α-quartz SiO2 (P3221, #154), +2.4% biaxial strain in the (0001) plane
functional: GGA-PBEsol
lattice parameter a: 5.077 Å
cell parameter along the c axis: 5.435 Å
theoretical density: 2.466 g/cm3
avg. NN distance rNN: 1.622 Å
d_min(Si–first shell): 1.622 Å
distance from Si to its farthest first-shell neighbor: 1.624 Å
experiment: unstrained SiO2 (quartz, P3221): a = 4.91, c = 5.41 Å (powder, natural mineral in iron ore, XRD Rietveld refinement); unstrained SiO2 (α-quartz (low quartz), P3121): density = 2.65 g/cm³

CrFeHgZn (P4mm, #99), at 4 GPa
functional: GGA-PBEsol
remark: not the ground state
lattice parameter a: 3.078 Å
cell parameter along the c axis: 6.009 Å
theoretical density: 10.91 g/cm3
avg. NN distance rNN: 2.587 Å
d_min(Fe–first shell): 2.516 Å
distance from Fe to its farthest first-shell neighbor: 2.735 Å

α-Si3N4 (P31c, #159), -1% uniaxial strain along [0001]
functional: GGA-PBEsol
lattice parameter a: 7.792 Å
cell parameter along the c axis: 5.578 Å
theoretical density: 3.177 g/cm3
avg. NN distance rNN: 1.729 Å
d_min(Si–first shell): 1.721 Å
distance from Si to its farthest first-shell neighbor: 1.748 Å
experiment: unstrained Si3N4 (alpha, P31c): a = 7.766, c = 5.6 Å; unstrained Si3N4 (α, P31c): density = 3.2 g/cm³ (ceramic, hot pressed)

3R-MoS2 (R3m), -1.5% biaxial strain in the (0001) plane
functional: PBE+D3(BJ)
lattice parameter a: 3.105 Å
cell parameter along the c axis: 18.11 Å
theoretical density: 5.276 g/cm3
avg. NN distance rNN: 2.389 Å
d_min(Mo–first shell): 2.389 Å
distance from Mo to its farthest first-shell neighbor: 2.390 Å
experiment: unstrained MoS2 (3R, R3m): density = 5.0098 g/cm³ (single crystal); unstrained MoS2 (molybdenite-3R, R3m): a = 3.16, c = 18.45 Å

ordered Mo5Ge1.5Si1.5 (Fmm2, #42), -2.4% uniaxial strain along [100]
functional: GGA-PBE
lattice parameter a: 4.823 Å
b-axis length: 13.94 Å
cell parameter along the c axis: 13.90 Å
theoretical density: 8.964 g/cm3
avg. NN distance rNN: 2.530 Å
d_min(Ge–first shell): 2.573 Å

ordered Ta0.5Nb0.5N (P-6m2, #187), -1% biaxial strain in the (0001) plane
functional: GGA-PBE
lattice parameter a: 2.943 Å
cell parameter along the c axis: 5.621 Å
theoretical density: 11.89 g/cm3
avg. NN distance rNN: 2.205 Å
d_min(Ta–first shell): 2.204 Å
distance from Ta to its farthest first-shell neighbor: 2.204 Å

D022 TaAl3, at 16 GPa
functional: GGA-PBEsol
lattice parameter a: 3.709 Å
cell parameter along the c axis: 8.224 Å
theoretical density: 7.688 g/cm3
avg. NN distance rNN: 2.623 Å
d_min(Ta–first shell): 2.623 Å
distance from Ta to its farthest first-shell neighbor: 2.769 Å
experiment: TaAl3 (tI8, I4/mmm) at ambient pressure: a = 3.84 Å; TaAl3 (I4/mmm) at ambient pressure: density = 7.02 g/cm³ (298 K)

Pb2TiSnO6 (P4/mmm, #123)
functional: GGA-PBE
lattice parameter a: 4.060 Å
cell parameter along the c axis: 8.061 Å
theoretical density: 8.459 g/cm3
avg. NN distance rNN: 2.156 Å
d_min(O–first shell): 1.937 Å
distance from O to its farthest first-shell neighbor: 2.094 Å